First-principles data

1. ordered AlTe₀.₂₅Se₀.₅S₀.₂₅, two-dimensional (2D) nanosheet: r²SCAN avg. NN distance r_NN 2.431 Å, thickness between the outermost atoms 5.075 Å, a-axis lattice constant 3.801 Å, b-axis lattice constant 6.556 Å, average distance from the Al site to its 4 nearest neighbors 2.500 Å
2. ScAs (scandium arsenide) [Fm3̄m], on the lattice of ScP: GGA-PBE avg. NN distance r_NN 2.655 Å, average distance from the As site to its 6 nearest neighbors 2.655 Å
3. S₄SnZr, two-dimensional (2D) nanosheet: GGA-PBEsol avg. NN distance r_NN 2.526 Å, thickness between the outermost atoms 3.204 Å, a-axis lattice constant 3.633 Å, b-axis lattice constant 12.67 Å, average distance from the Sn site to its 6 nearest neighbors 2.574 Å
4. FeInO₃ [P6₃/mmc], +3.6% shear strain between [0001] and [11-20]: LDA avg. NN distance r_NN 1.936 Å, shortest O–neighbor distance in the first coordination shell 1.880 Å, maximum first-shell O–neighbour separation r_max 1.891 Å
5. ordered Zr₀.₅Ti₀.₅Te₂, two-dimensional (2D) nanosheet, +1.2% biaxial strain in its plane: GGA-PBEsol avg. NN distance r_NN 2.791 Å, thickness between the outermost atoms 3.564 Å, shortest Zr–neighbor distance in the first coordination shell 2.865 Å, maximum first-shell Zr–neighbour separation r_max 2.870 Å
6. cubic perovskite lanthanum aluminate, on the lattice of LaFeO3: GGA-PBEsol avg. NN distance r_NN 2.061 Å, average distance from the Al site to its 6 nearest neighbors 1.904 Å
7. Co₂Pd₃Si₁₀ [I4/mmm], +1.6% biaxial strain in the (001) plane, other dimensions held: GGA-PBEsol avg. NN distance r_NN 2.403 Å, shortest Co–neighbor distance in the first coordination shell 2.313 Å, maximum first-shell Co–neighbour separation r_max 2.364 Å
8. ordered PdGe₀.₂₅Si₀.₇₅ [Pm], on the lattice of Ni4GeSi3: LDA avg. NN distance r_NN 2.308 Å, average distance from the Pd site to its 10 nearest neighbors 2.468 Å